According to PBE, Cu has a DOS near EF (about ±0.2 eV) of 0.304 states/eV per atom, an average Fermi velocity of 10.91 10⁵ m/s, a free-carrier plasma energy averaged over all directions of 8.935 eV and a ρ0λ averaged over transport directions of 6.769 10⁻¹⁶ Ω m². As measured, it has a plasma energy of 9.3 eV (optical constants).

At the PBE level, TiMoC (space group P3m1, no. 156) shows a DOS near EF (about ±0.2 eV) of 0.620 states/eV per atom and an average Fermi velocity of 2.048 10⁵ m/s.